DFT results

At the ωB97M-V/C-PCM//B3LYP-D4 level, the aqueous oxidation of the Si-H bond of SiH(SiH3)2-H (a cluster model of silicon) by H2O2 with F⁻ (1 mol dm⁻³ preassociated etchant, 3 further water molecules treated explicitly, oxidation in more than one elementary step) (remark: this method missed its lab check) shows a ΔG‡ at 25 °C (maximum rise in G from the reactants or any prior minimum) of 127.4 kJ/mol and a base-10 logarithm of the per-bond Eyring rate in s⁻¹ at 25 °C and a pre-associated etchant concentration of 1 mol L⁻¹ of -9.5.
According to HSE06 on r²SCAN geometries, an O atom (bonded to 1 In and 2 Ga; to 1 In and 3 Ga without the defect; 3.74 Å from the defect) at interstitial H (charge -1; as a hydroxyl; nearest metals Ga at 2.4 Å, Ga at 2.4 Å, Ga at 2.4 Å, Ga at 2.5 Å and Ga at 2.8 Å) in amorphous multicomponent oxide with In, Ga and Zn cations in a mole ratio of 1:4:1 (remark: such values missed their lab check; a learned potential made the glass; it may ionize in a larger cell; metals trap two of the electrons, and in HSE06 such forms are almost never as stable as charge +1) has a ¹⁷O NMR quadrupolar coupling parameter C_Q of 4.43 MHz.
At the r²SCAN + T-matrix and Boltzmann transport level, substitutional Pb on the Si site in 3C-silicon carbide (neutral defects, 1 × 10²⁰ cm⁻³, 300 K, RTA) (remark: this method missed its lab check) shows a frequency below which phonons contribute 50% of κ_L of 6.9 THz and a Λ_ph at 50% cumulative κ_ph of 78 nm.
At the HSE06 ΔSCF on r²SCAN geometries level, a Ga atom (neighbours O at 1.83, 1.84, 1.88 and 1.91 Å; nearest metal Ga at 2.83 Å; 2.77 Å from the defect) at interstitial H (charge +1; as a hydroxyl; nearest metals Ga at 2.4 Å, Ga at 2.5 Å, In at 2.5 Å, Ga at 2.8 Å and Ga at 2.9 Å) in amorphous indium-gallium oxide (1:5 In:Ga) (remark: not checked against measurements; a learned potential made the glass; without the cell's charged background, about 0.2 eV higher per unit of positive charge) shows a Ga 2p BE shift vs. mean Ga BE of the defect-free film of 0.10 eV.
At the RPBE-D3//r²SCAN+rVV10 level, atomic Cl on the bare rutile SnO2(110) surface (at an adsorbate coverage of 0.78 per square nanometre) (remark: not checked against measurements; depends on the slab's thickness) shows a ΔE_ads (negative means binding) of -1.46 eV and an adsorption energy E_ads, with ½ E(Cl2) as the adsorbate reference of -0.17 eV.
At the r²SCAN+rVV10 level, the reaction Hf(OiPr)4 → Hf(OiPr)3* + OiPr* (with further changes of bonds; Hf(OiPr)4 = tetraisopropoxohafnium) on bare C54-TiSi2(001) (1.57 nm² cell) (remark: this method missed its lab check on barriers; a higher saddle may lie on the way; a lower path may exist; includes a rearrangement of the surface; other bonds change too; the slab has a lower form) shows an E_a from the adsorbed state of 0.82 eV.
According to HSE06 (relaxed in HSE06), the N dopant at the O site of amorphous In-Zn-O with cation ratio In:Zn = 1:5 (O site, originally CN = 4 with r(O–Zn) = 1.93, 1.99, 2.04, 2.07 Å) (remark: a learned potential made the glass; not checked against measurements, and a related check on crystals missed; one site in one model) has a transition level ε(+1/0) measured down from the CBM of 0.06 eV, a transition level ε(0/−1) measured down from the CBM of 0.48 eV, a transition level ε(+1/−1) measured from the VBM of 1.72 eV, a transition level ε(+1/0) measured from the VBM of 1.93 eV and a transition level ε(0/−1) measured from the VBM of 1.51 eV.
According to DFT-LDA, ZnO (wurtzite), Sr content 16.7% of cation sites (fully relaxed, single Zn40Sr8O48 SQS) (remark: not checked against measurements) has a piezoelectrically stiffened longitudinal sound velocity along the c axis of 5.81 km/s.
At the RPBE//rev-vdW-DF2 level, COOH* → CO2* + H* on Rh(211) shows a forward barrier E_a,fwd, referenced to the adsorbed reactant of 1.06 eV.
At the ωB97M-V//ωB97X-D3(BJ) level, gaseous Ru(allyl) (name: (allyl)ruthenium) (remark: not checked against measurements; a ground state's spin is unsure; spin-contaminated; lacks the spin-orbit correction; not a one-electron transition, so may not be a spectrum's first strong band) shows a vertical electron detachment energy of the anion of 0.28 eV.
At the harmonic transition-state theory on RPBE//rev-vdW-DF2 level, the reaction SiIN(C(CH3)(NCH3))(CH3)* → Me-amd* + SiI* on Co/Si-terminated CoSi(100) (Me-amd: N,N'-dimethylacetamidinate) (remark: an adsorbate has partly split; close to its periodic image, so may depend on the cell's size) shows a log10 of the forward rate coefficient in s⁻¹ at 200 °C of 9.2, a log10 of the forward rate coefficient in s⁻¹ at 300 °C of 9.7 and a log10 of the forward rate coefficient in s⁻¹ at 400 °C of 10.1.
At the r²SCAN+rVV10 level, the reaction 1/2 H2(g) → H(surface) on initially bare CoSi2(111), ending in a Si-Co-Si trilayer, after adsorbing 12.8 H per nm² (1.10 nm² surface cell) (remark: not checked against measurements) shows an integral reaction energy at this coverage, averaged from zero coverage of -0.44 eV and a mean energy of reaction for raising the coverage from 8.2 per nm² to this value of -0.22 eV.